Al2ILiS3 in Cm; r²SCAN; conduction-band effective mass 0.51 m_e
FPS3Se2 in P1; BEEF-vdW (remark: doubtful: it relaxed to a cell whose proportions differ from the given one's by over 8%); conduction-band effective mass 1.11 m_e
AlCuIn4Te8 in P-42m; mBEEF (remark: doubtful); conduction-band effective mass 0.13 m_e
ScAgS2 in C2; r²SCAN; conduction-band effective mass 0.75 m_e
CsLiCu2Br4 in I222; PBEsol; conduction-band effective mass 0.55 m_e
BaK2O2 in P-3m1; LDA; conduction-band effective mass 0.38 m_e
As3BiS6 in P21/m; rVV10; conduction-band effective mass 0.26 m_e
Zr3GeO8 in P-43m; mBJ; conduction-band effective mass 3.46 m_e
CaClO2Sb in P21/m; LDA; conduction-band effective mass 0.80 m_e
CdSe2Te3Zn4 in R3m; r²SCAN; conduction-band effective mass 0.12 m_e
GeHf2O8Pb in Cmmm; r²SCAN; conduction-band effective mass 0.30 m_e
Cs3H4KS4 in R3m; PBEsol; conduction-band effective mass 0.38 m_e
Ga2HfMgO6 in R3; AM05; conduction-band effective mass 0.37 m_e
LaO6Sr2Ta in R-3; r2SCAN+rVV10; conduction-band effective mass 0.70 m_e
Hf2S5SeTi in Cm; LDA (remark: doubtful); conduction-band effective mass 0.62 m_e
GaRbTe2 in I4/mcm; PBEsol; conduction-band effective mass 0.28 m_e
CsMgSb in P4/nmm; r²SCAN; conduction-band effective mass 0.31 m_e
Cd2Mg4Se5Te in P1; WC; conduction-band effective mass 0.16 m_e
AgAu2CsSe2 in C2/m; LDA (remark: doubtful); conduction-band effective mass 0.37 m_e
CrSe4Te2W2 in P3m1; r²SCAN (remark: not the ground state; doubtful); conduction-band effective mass 1.68 m_e
Ca2SrSn2O7 in I4/mmm; r2SCAN+D3(BJ); conduction-band effective mass 0.36 m_e
Ag2KO3PS in Cm; GAM; conduction-band effective mass 0.35 m_e
Sn2TaSb3O12 in P1; vdW-DF-cx; conduction-band effective mass 0.48 m_e
C2F4LuSc3 in Cm; r2SCAN+SOC (remark: doubtful); conduction-band effective mass 0.66 m_e
AlInN8Sc6 in R3m; PBEsol (remark: doubtful: the gap is so narrow that the bands may be inverted); conduction-band effective mass 0.36 m_e
Rb2LiIrI6 in P-3m1; vdW-DF2; conduction-band effective mass 0.76 m_e
SrV2O6 in C2/m; r2SCAN+D3(BJ) (remark: doubtful); conduction-band effective mass 1.97 m_e
CaGe2O7Zr in C2; r2SCAN+D3(BJ)-ATM; conduction-band effective mass 0.50 m_e
BaF6NbTa in P312; PBEsol; conduction-band effective mass 0.29 m_e
CdK2S3SeSn in Cm; r²SCAN; conduction-band effective mass 0.29 m_e
AgAlHg2SSe3 in Cm; r2SCAN+rVV10; conduction-band effective mass 0.08 m_e
CsInS2 in I-4m2; PBEsol; conduction-band effective mass 0.23 m_e